At the HSE06 level, the (010) surface of Ca3MgTe4 (space group Cmmm) (ending in Ca2Te2 over CaMgTe2, from the bulk band edges) shows an electron affinity χ of 2.39 eV.
According to HSE06, a (001) slab of triclinic K2Cu3(SeO3)4 (space group No. 2) (top layer Se, then 2 O, from the bulk band edges) has an electron affinity χ of 3.92 eV.